Calculated properties

At the HSE06 level, an unsaturated bond on a Ga atom bonded to three N atoms, close to the interface of SiO2 on the polar faces of GaN (0.7 Å into the GaN from interface 1, the Ga face, (0001), of GaN against SiO2, total charge 0, reaction: Ga• + HCl → Ga-Cl + H) (remark: one path at one site in one model; an end point may not be fully relaxed; not checked against measurements) shows a reaction energy ΔE_r with non-interacting reactants and non-interacting products of 0.92 eV. According to RPBE, a dangling-bond center As2O≡In• near the interface between HfO2 and an In-terminated InAs(001) substrate (0.3 Å into the InAs from interface 1, the upper cation-terminated (001) face of InAs against HfO2, total charge 0, reaction: In• + HCl → In-Cl + H) (remark: one path at one site in one model; not checked against measurements) has a reaction energy ΔE_r with non-interacting reactants and non-interacting products of 1.89 eV. At the HISS level, a Si dangling bond (backed by three Si, a centre of the Pb family) near the interface of SiO2 on Si0.75Ge0.25(110) pseudomorphic to Si (0.7 Å into the Si0.75Ge0.25 from interface 2, total charge 0, reaction: Si• + H2 → Si-H + H) (remark: one path at one site in one model; the same calculation in HSE06 missed its lab check) shows a reaction energy ΔE_r with non-interacting reactants and non-interacting products of 1.10 eV.